{"formula": "NaAgCl2", "sg": "P4/mmm, No. 123", "xc": "GW (G₀W₀@PBEsol)", "calculated band gap [eV]": 2.87}
{"formula": "Al4PAs3", "sg": "Amm2, No. 38", "xc": "DFT (r2SCAN)", "mean electron mass [m_e]": 0.30}
{"formula": "GaAs", "xc": "GW (G₀W₀@PBE)", "calculated band gap [eV]": 0.98, "experiment": "band gap = 1.4 eV (zincblende)"}
{"formula": "WMoSe4", "case": "sheet, -0.8% biaxial strain in its plane", "xc": "DFT (PBE)", "hole mass (harmonic mean over directions) [m_e]": 0.548, "energy relative to the unstrained cell [meV/atom]": 2.024, "mean in-plane stress, positive in tension [N/m]": -1.139}
{"formula": "BaCaTi2O6", "sg": "P4mm, No. 99", "case": "(001) plane strained biaxially by +2%", "xc": "DFT (PBE)", "strain normal to the (001) plane [%]": -4.404}
{"formula": "Cu3GaN", "sg": "Pm-3m, No. 221", "case": "under 10 GPa", "xc": "PET-OMAD-S (machine-learned potential)", "volume [Å³/atom]": 11.3}
{"formula": "Ir3MnN", "sg": "Pm-3m, No. 221", "xc": "MS2", "remark": "not the ground state; doubtful: it includes the strain energy of another functional's geometry", "energy of formation [eV/atom]": 0.57}
{"formula": "K2MoAgBr6", "sg": "Fm-3m", "xc": "revPBE", "largest spin moment on one atom [μB]": 2.585}
{"formula": "MoCoSiGe", "sg": "Pmm2, No. 25", "xc": "DFT (PBEsol)", "density of states within about 0.4 eV of the Fermi level [states/eV per atom]": 0.761}
{"formula": "CaPbHfTiO6", "sg": "P-42c, No. 112", "xc": "SCAN", "remark": "doubtful: it includes the strain energy of another functional's geometry", "energy relative to the I-4 order [meV/atom]": 8.369}
{"formula": "Mo3ReS8", "sg": "P-6m2, No. 187", "case": "(0001) plane strained biaxially by -1.2%", "xc": "r2SCAN+D3(BJ)", "density of states within about 0.4 eV of the Fermi level [states/eV per atom]": 0.242, "energy relative to the unstrained cell [meV/atom]": 3.293, "mean in-plane stress, positive in tension [GPa]": -2.558}
{"formula": "MnSe", "sg": "R-3m, No. 166", "case": "(0001) plane strained biaxially by +1%", "xc": "hybrid DFT (HSE06)", "largest spin moment on one atom [μB]": 4.466}
{"formula": "L12 Ni3Pt", "sg": "Pm-3m, No. 221", "xc": "vdW-DF2", "elastic constant C44 [GPa]": 92.19, "largest spin moment on one atom [μB]": 0.707, "Poisson's ratio (Hill average)": 0.321, "longitudinal speed of sound in a polycrystal [km/s]": 4.599, "transverse speed of sound in a polycrystal [km/s]": 2.362, "elastic Debye temperature [K]": 332.3}
{"formula": "PbVN2", "sg": "R-3m", "xc": "DFT (r2SCAN)", "calculated band gap [eV]": 0.00}
{"formula": "CsY2CuS4", "sg": "Cmcm", "xc": "PET-MAD-S 1.6 (machine-learned potential)", "shear modulus (Hill average) [GPa]": 34.41, "Young's modulus (Hill average) [GPa]": 86.05}
{"formula": "TiReGe", "sg": "P-62m, No. 189", "xc": "SevenNet-0 (machine-learned potential)", "lowest optical phonon at the zone centre (negative if imaginary) [cm⁻¹]": 62.95}